Compound, Symmetry, System, Method, Median heat-carrier MFP [nm], Median phonon group velocity (heat-carrying modes) [km s⁻¹], Median relaxation time τ of the heat carriers [ps]
tetragonal Sr₄BiNTe, No. 107, at 600 kelvin, r2SCAN+rVV10, 9.2, 1.9, 4.6
trigonal CaZnCoF₆, No. 163, at 300 kelvin, r2SCAN+U, 23, 2.6, 7.3
monoclinic ZnAuF₆, No. 14, at 300 kelvin, DFT-r2SCAN, 17, 2.3, 7.0
elpasolite Cs₂NaScF₆, -, at 300 kelvin, DFT-r2SCAN, 19, 2.1, 8.0
α-boron suboxide, -, at 600 kelvin, DFT-r2SCAN, 140, 8.2, 14
rhombohedral calcium nitride chloride, No. 166, at 600 kelvin, DFT-r2SCAN, 6.2, 3.3, 1.9
triclinic AgCrF₆, No. 2, at 300 kelvin, r2SCAN+U, 13, 2.4, 5.2
YMnAlS4, Imma, at 600 K, DFT-r2SCAN, 33, 3.0, 9.2
trigonal Ba₃Nb₂MoO₉, No. 164, at 600 kelvin, r2SCAN+U, 13, 3.1, 4.4
rock-salt scandium nitride, No. 225, at 600 kelvin, DFT-r2SCAN, 16, 5.7, 2.1
erbium ruthenate pyrochlore, -, at 300 kelvin, DFT-r2SCAN, 65, 3.1, 18
tetragonal magnesium orthotitanate, No. 91, at 600 kelvin, DFT-r2SCAN, 40, 4.9, 6.9
rhombohedral TlErTe₂, No. 166, at 300 kelvin, r2SCAN+rVV10, 16, 1.4, 11
tetragonal CoGaAlO₄, No. 76, at 300 kelvin, r2SCAN+U, 290, 4.5, 48
D03 Ta3W, Fm-3m, at 600 K, DFT-r2SCAN, 36, 2.0, 16
cubic Ca₆PdO₈, No. 225, at 600 kelvin, DFT-r2SCAN, 26, 3.9, 6.7
Ca2SiSe4, Pnma, at 600 K, r2SCAN+rVV10, 14, 1.8, 7.9
rhombohedral Mg₂Al₃TiS₈, No. 166, at 600 kelvin, DFT-r2SCAN, 25, 3.7, 5.5
orthorhombic Sr₂GeSe₂S₂, No. 40, at 600 kelvin, r2SCAN+rVV10, 11, 2.1, 4.8
rhombohedral AgBi₂RhO₆, No. 146, at 300 kelvin, DFT-r2SCAN, 7.0, 1.8, 3.7
orthorhombic MgHgS₂, No. 26, at 300 kelvin, DFT-r2SCAN, 8.7, 1.8, 4.2
orthorhombic Nb₄SiTe₄, No. 55, at 300 kelvin, r2SCAN+rVV10, 130, 2.1, 30
Ca2WN3, P-1, at 600 K, DFT-r2SCAN, 7.3, 2.7, 2.5
rhombohedral Zn₂AlCr₃S₈, No. 166, at 300 kelvin, DFT-r2SCAN, 190, 3.4, 48
monoclinic FeZr₂S₄, No. 8, at 600 kelvin, DFT-r2SCAN, 48, 3.0, 14
monoclinic Ca₃HfZr₂N₆, No. 12, at 300 kelvin, DFT-r2SCAN, 15, 3.7, 4.7
Ca4Si2O7F2, P21/c, at 300 K, DFT-r2SCAN, 9.4, 3.7, 2.1
triclinic MgFe(CO₃)₂, No. 2, at 600 kelvin, r2SCAN+U, 6.9, 3.5, 1.9
monoclinic Cu₂Ti₃O₈, No. 12, at 300 kelvin, DFT-r2SCAN, 6.8, 3.1, 2.0
cubic HgZn₃S₄, No. 215, at 300 kelvin, DFT-r2SCAN, 18, 1.8, 11
CoMn2TiO6, R3, at 300 K, r2SCAN+U, 42, 3.7, 8.6
alpha-vanadyl sulfate, -, at 600 kelvin, r2SCAN+U+rVV10, 14, 3.4, 3.6